DFT results

formula	space group	system	functional	remark	result
TiAlN2	I4_1/amd	C_i diffusion, at rest C takes a site of N and pushes that atom out, in the fastest direction, within the (001) plane	r2SCAN+rVV10 + harmonic transition-state theory on rescaled r2SCAN geometries and vibrations	not checked against measurements; most of the impurity would be trapped at vacancies, so a measured diffusivity would be lower	log10 of the diffusivity in m²/s (100 °C) -33.1; log10 of the diffusivity in m²/s (400 °C) -21.4; log10 of the diffusivity in m²/s (800 °C) -16.0; activation energy of diffusion (Arrhenius slope at 400 °C) 1.94 eV; log10 of the diffusion prefactor D0 in m²/s (400 °C) -6.9
ditantalum nitride	P-31m	C_i diffusion, at rest C takes a site of N and pushes that atom out, in the slowest direction, along [001]	r2SCAN + harmonic transition-state theory	not checked against measurements; the lowest interstitial has a host atom off its site, which may take a high barrier to reach; in the undisturbed crystal it would dissolve less, bind to vacancies more strongly and perhaps move faster; reaching this path from the most stable site may cost more	log10 of the diffusivity in m²/s (100 °C) -56.7; log10 of the diffusivity in m²/s (400 °C) -34.1; log10 of the diffusivity in m²/s (800 °C) -23.7; activation energy of diffusion (Arrhenius slope at 400 °C) 3.74 eV; log10 of the diffusion prefactor D0 in m²/s (400 °C) -6.1
an extra F atom in amorphous Ru80P20	-	mean over cells, no tunneling	RPBE + harmonic transition-state theory on rescaled r2SCAN geometries and vibrations	not checked against measurements; a most stable site has a host atom moved to another place, and a lower one may have been missed; leaves out a cell with no converged saddle; for H in metallic glasses such barriers are mostly above the measured ones; a learned potential made the glass; may be off by several orders of magnitude	log10 of the diffusivity in m²/s (25 °C) -38.5; log10 of the diffusivity in m²/s (100 °C) -32.2; log10 of the diffusivity in m²/s (400 °C) -21.0
RuTi	Pm-3m	Cl_i diffusion	r2SCAN + harmonic transition-state theory	not checked against measurements; most of the impurity would be trapped at vacancies, so a measured diffusivity would be lower	log10 of the diffusivity in m²/s (100 °C) -23.5; log10 of the diffusivity in m²/s (400 °C) -15.9; log10 of the diffusivity in m²/s (800 °C) -12.3; activation energy of diffusion (Arrhenius slope at 400 °C) 1.27 eV; log10 of the diffusion prefactor D0 in m²/s (400 °C) -6.3
titanium disilicide	Fddd	I_i diffusion, at rest I takes a site of Si and pushes that atom out, with a the shortest axis and c the longest, in the slowest direction, along [010]	RPBE + harmonic transition-state theory on rescaled r2SCAN geometries and vibrations	not checked against measurements; the small cell strains the interstitial, raising its energy; the small cell strains the saddle, raising its energy; one saddle of the network is mostly a move of host atoms, with an assumed prefactor; one hop wasn't confirmed by a DFT saddle, so a barrier may be higher; most of the impurity would be trapped at vacancies, so a measured diffusivity would be lower	log10 of the diffusivity in m²/s (100 °C) -46.6; log10 of the diffusivity in m²/s (400 °C) -29.1; log10 of the diffusivity in m²/s (800 °C) -21.0; activation energy of diffusion (Arrhenius slope at 400 °C) 2.91 eV; log10 of the diffusion prefactor D0 in m²/s (400 °C) -7.3
vanadium	Im-3m	Cl_i diffusion	r2SCAN+rVV10 + harmonic transition-state theory on rescaled r2SCAN geometries and vibrations	not checked against measurements; run without spin, though r2SCAN would give the crystal moments	log10 of the diffusivity in m²/s (100 °C) -16.3; log10 of the diffusivity in m²/s (400 °C) -12.1; log10 of the diffusivity in m²/s (800 °C) -10.1; activation energy of diffusion (Arrhenius slope at 400 °C) 0.71 eV; log10 of the diffusion prefactor D0 in m²/s (400 °C) -6.8
Ti2AlC	P6_3/mmc	P_i diffusion, in the slowest direction, along [001]	RPBE + harmonic transition-state theory on rescaled r2SCAN geometries and vibrations	not checked against measurements; most of the impurity would be trapped at vacancies, so a measured diffusivity would be lower	log10 of the diffusivity in m²/s (100 °C) -73.6; log10 of the diffusivity in m²/s (400 °C) -43.4; log10 of the diffusivity in m²/s (800 °C) -29.4; activation energy of diffusion (Arrhenius slope at 400 °C) 5.02 eV; log10 of the diffusion prefactor D0 in m²/s (400 °C) -5.8
ruthenium dioxide	P4_2/mnm	Cl_i diffusion, at rest Cl takes a site of O and pushes that atom out, in the slowest direction, within the (001) plane	r2SCAN+rVV10 + harmonic transition-state theory on rescaled r2SCAN geometries and vibrations	not checked against measurements; run without spin, though r2SCAN would give the crystal moments; one saddle of the network is mostly a move of host atoms, with an assumed prefactor; an unconverged hop may be higher; most of the impurity would be trapped at vacancies, so a measured diffusivity would be lower; reaching this path from the most stable site may cost more	log10 of the diffusivity in m²/s (100 °C) -19.6; log10 of the diffusivity in m²/s (400 °C) -14.3; log10 of the diffusivity in m²/s (800 °C) -11.8; activation energy of diffusion (Arrhenius slope at 400 °C) 0.88 eV; log10 of the diffusion prefactor D0 in m²/s (400 °C) -7.7